Simulation summary

At the DFT (r2SCAN) level, tilasite (CaMgAsO<sub>4</sub>F) shows a m*<sub>DOS</sub> (electrons) of 0.50 m_e, a 300 K effective density of conduction-band states N<sub>C</sub> of 8.8e+18 per cm³, an energy offset of the second conduction band from the first of 1.47 eV, a hole effective mass m<sub>h</sub>* of 6.2 m_e, a hole DOS mass m<sub>dh</sub> of 6.1 m_e and an effective density of states in the valence band at room temperature of 3.8e+20 per cm³. According to r2SCAN+U, Co<sub>3</sub>TlO<sub>6</sub> (C2/m) has a conduction-band effective mass of 1.00 m_e. According to DFT (r2SCAN), ordered Sr<sub>1.5</sub>Ca<sub>0.5</sub>Ge (Ibam) has an average partial charge on strontium by Bader partitioning of 1.28 e, an average partial charge on calcium by Bader partitioning of 1.27 e and an average partial charge on germanium by Bader partitioning of -2.56 e. According to DFT (r2SCAN), SnRh<sub>2</sub>La<sub>4</sub> (Cc) has a Bader volume averaged over La sites of 25.1 Å3, a Bader volume averaged over Rh sites of 30.9 Å3 and a Bader volume averaged over Sn sites of 36.9 Å3. At the r2SCAN+rVV10 level, HAsTeO5 (P21/c) shows an elastic constant C<sub>11</sub> of 70.9 GPa, an elastic constant C<sub>12</sub> of 22.5 GPa, an elastic constant C<sub>13</sub> of 33.7 GPa, an elastic constant C<sub>22</sub> of 84.2 GPa, an elastic constant C<sub>23</sub> of 16.6 GPa and an elastic constant C<sub>33</sub> of 61.9 GPa. At the DFT (r2SCAN) level, Pd<sub>9</sub>Mn<sub>2</sub>Y (P4/mmm) shows a theoretical E<sub>gap</sub> of 0.00 eV. At the DFT (r2SCAN) level, Pd<sub>6</sub>Y<sub>2</sub>Ge (P-3m1) shows an average partial charge on yttrium by Bader partitioning of 1.81 e, an average partial charge on palladium by Bader partitioning of -0.66 e and an average partial charge on germanium by Bader partitioning of 0.31 e. At the DFT (r2SCAN) level, ordered TiIn<sub>0.8</sub>Al<sub>0.2</sub> (P4/mmm) shows a shear modulus μ of 61.4 GPa, a Young modulus of 153 GPa, a Poisson ratio of 0.25, a density of 6.50 g/cm³, a bulk modulus of 100 GPa and a universal anisotropy factor A<sub>U</sub> of 0.47.